[HSE06] TlLuTe2 [R-3m, No. 166]: calculated smallest direct gap = 2.14 eV
[PBEsol, harmonic] Rb2CrO4 [C2/m, No. 12]: lowest Γ-point optical phonon frequency (PBEsol, negative if imaginary) = 46 cm-1, highest Γ-point phonon frequency without LO-TO splitting (PBEsol) = 919 cm-1, PBEsol frequency of the softest cell-doubling mode (negative values denote imaginary modes) = 16 cm-1, most negative phonon frequency (PBEsol, 0 if no imaginary modes) = 0 cm-1, PBEsol highest phonon frequency ω_max = 955 cm-1, average phonon frequency (PBEsol) = 318 cm-1
[PBEsol] PmPd6Bi [Fm-3m, No. 225] (remark: 4f levels left out): calculated Eg = 0.00 eV
[r2SCAN] VWC2 [P6_3/mmc, No. 194]: crystal density = 11.11 g/cc, cohesive energy Ec = 7.21 eV atom⁻¹, density of states at the Fermi level = 0.334 per eV per atom
[HSE06] BiOBr [Pnma]: calculated smallest direct gap = 3.82 eV [experiment: BiOBr (P4/nmm): smallest direct gap = 3.0 eV (293 K, optical absorption)]
[rev-vdW-DF2] Bi2Po3 [R-3m, No. 166]: average volume per atom = 37.1 Å³ per atom
[r²SCAN+rVV10 with independent particles and HSE06's gap, at long wavelengths] Pd3SeS3Cl2 [Cm], gap: HSE06, wavelength: 2000, thickness: 500: long-wavelength refractive index (IPA) = 3.14, independent-particle birefringence Δn in the long-wavelength limit = 0.575
[PBEsol+DMFT at 1200 K with a fixed double counting] Fe3Pt [I4/mmm, No. 139], double counting: fixed, kelvin: 1200: relative DMFT spectral weight of the magnetic ions at the poorer gap edge (taken as 0 for no gap or a gap set by a wide band) = 0.0 %
[r²SCAN+rVV10] Tl2YAgTe3 [P2_1/m, No. 11]: magnetic moment = 0.00 μB/atom
[the RPA on formation and cohesion (on PBEsol's orbitals)] Sc2InGa [Fm-3m, No. 225] (remark: from fcc In): formation energy from exact exchange plus RPA correlation (EXX+RPA) = -0.50 eV atom⁻¹
[r2SCAN] Cu2BeSiSe4 [I-42m, No. 121]: crystal density = 5.06 g/cc, energy relative to competing phases = 37 meV/atom, cohesive energy Ec = 3.77 eV atom⁻¹
[r2SCAN] Tl2Np2O7 [C2/m, No. 12]: maximum local magnetic moment = 0.86 μ_B, Js = 0.00 T, FM stabilisation energy against the most favourable competing order = -8 meV per magnetic atom
[PBE] ThAsTe [I4/mmm, No. 139]: magnetic moment = 0.00 μB/atom
[r²SCAN+rVV10] CuAu-I-type Ga2SbAs: average volume per atom = 25.4 Å³ per atom
[r²SCAN+rVV10] CsCuTeSe2 [C2/c, No. 15]: crystal density = 5.22 g/cc, cohesive energy Ec = 3.11 eV atom⁻¹
[HSE06+D3] SrGeOSe2 [P2_12_12_1, No. 19]: average volume per atom = 23.2 Å³ per atom